## Ga₅N₂As₂Sb [R3m, #160], point defect Sn_As (site 1 of 2), 1-in-8 replacement
DFT-r2SCAN results
lattice parameter a: 3.741 Å
c: 47.64 Å
⟨dNN⟩ (dopant site, 4-fold coordination): 2.553 Å
relative change in volume per atom: 1.346 %

## In2SiS5 [P1]
DFT-HSE06 results
lattice parameter a: 6.207 Å
lattice parameter b: 6.412 Å
c: 6.427 Å
calculated density: 3.081 g cm⁻³
average distance from each atom to its closest neighbor: 2.218 Å
average distance d_avg from Si to the 4 nearest atoms: 2.139 Å

## L21 NbCo₂Al, point defect Hg_Al, 1-in-8 replacement
DFT-PBEsol results
lattice parameter a: 5.916 Å
⟨dNN⟩ (dopant site, 8-fold coordination): 2.658 Å
relative change in volume per atom: 1.046 %

## CdSb₆S₈I₄ [P1̄, #2]
DFT-r2SCAN results
lattice parameter a: 8.201 Å
lattice parameter b: 9.089 Å
c: 9.092 Å

## Sc2PbZrO6 [R3]
DFT-r2SCAN results
lattice parameter a: 5.565 Å
c: 14.62 Å

## Cr2GaC MAX phase [P63/mmc], Y substituting for Cr, 1 in 16
DFT-r2SCAN results
remark: doubtful
lattice parameter a: 2.941 Å
c: 12.76 Å
⟨dNN⟩ (dopant site, 3-fold coordination): 2.312 Å
relative change in volume per atom: 9.782 %

## Cd₃Tl₂Sb₃ [P1̄, #2]
DFT-r2SCAN results
lattice parameter a: 4.933 Å
lattice parameter b: 9.094 Å
c: 12.03 Å

## SrHfIr₂Al [I4̄m2, #119]
DFT-r2SCAN results
lattice parameter a: 4.272 Å
c: 11.38 Å

## eta-Fe₅Si₃, point defect Pd_Si, 8.33% Pd-doped
DFT-PBEsol results
lattice parameter a: 6.687 Å
c: 4.621 Å
⟨dNN⟩ (dopant site, 11-fold coordination): 2.521 Å
relative change in volume per atom: 2.471 %

## InGa₃P₃Sb [Pm, #6], point defect Si_In, 1-in-4 replacement
DFT-r2SCAN results
lattice parameter a: 7.006 Å
lattice parameter b: 4.047 Å
c: 6.990 Å
⟨dNN⟩ (dopant site, 4-fold coordination): 2.364 Å
relative change in volume per atom: -1.370 %

## Ti₅Te₄ [I4/m, #87]
DFT-r2SCAN results
lattice parameter a: 10.19 Å
c: 3.762 Å
experiment: a = 10.164, c = 3.772 Å (tetragonal)

## La₂Ir₄Sn₃Sb [P4̄m2, #115]
DFT-r2SCAN results
lattice parameter a: 4.526 Å
c: 10.70 Å

## Ge3Sb2SeTe5 [P1], Bi substituting for Ge (site 2 of 3), 1 in 9
r²SCAN+rVV10 results
lattice parameter a: 4.207 Å
lattice parameter b: 4.206 Å
c: 21.11 Å
⟨dNN⟩ (dopant site, 3-fold coordination): 2.985 Å
relative change in volume per atom: 1.663 %

## LiScRhSb [F4̄3m, #216], point defect Ru_Rh, 1-in-8 replacement
DFT-r2SCAN results
lattice parameter a: 6.409 Å
⟨dNN⟩ (dopant site, 8-fold coordination): 2.762 Å
relative change in volume per atom: 0.076 %

## LaCoPdSb₂ [Cmme, #67], point defect Ni_Co, 1-in-6 replacement
DFT-r2SCAN results
lattice parameter a: 6.449 Å
lattice parameter b: 6.451 Å
c: 10.14 Å
⟨dNN⟩ (dopant site, 5-fold coordination): 2.553 Å
relative change in volume per atom: 0.268 %

## WMo2S5Te [P3m1], Sb substituting for Te, 1 in 7
r²SCAN+rVV10 results
lattice parameter a: 3.225 Å
c: 19.07 Å
⟨dNN⟩ (dopant site, 3-fold coordination): 2.779 Å
relative change in volume per atom: -0.283 %